DFT results

PBEsol+D3(BJ) predicts that CdZn4S2Se3 in Imm2 (-2% biaxial strain in the (100) plane) has a hole mass (harmonic mean over directions) of 0.289 m_e, an energy relative to the unstrained cell of 6.121 meV/atom and a mean in-plane stress, positive in tension of -2.239 GPa.

rVV10 predicts that Cl3N3W2 in Pm (remark: doubtful) has a hole mass (harmonic mean over directions) of 0.832 m_e.